With HSE, we obtain for the complex formed by a nitrogen monovacancy and a sulfur atom occupying a nitrogen lattice site in GaN (charge +1, spin 1/2, about C1 symmetry, nucleus: Ga with 2 N at 1.95 Å, 1 S at 2.34 Å and 1 Ga at 2.62 Å, 3.16 Å from the atom with the most spin) (remark: the isotropic part lacks core polarization) an isotropic hf interaction constant a of ⁶⁹Ga of 929 MHz and a Ga-69 dipolar hyperfine constant A_dip (A∥ = A_iso + 2A_dip) of 40.4 MHz.